Computed values

* tetragonal TiGa (I4$_{1}$/amd): SCAN+rVV10 density of states within about 0.2 eV of the Fermi energy 0.696 states/eV per atom
* trigonal MgZn$_{5}$S$_{5}$Se (P3m1), point defect Te$_{Se}$, substituted fraction x = 1/4: r²SCAN+D3(BJ)-ATM substitution energy E$_{sub}$ 1.02 eV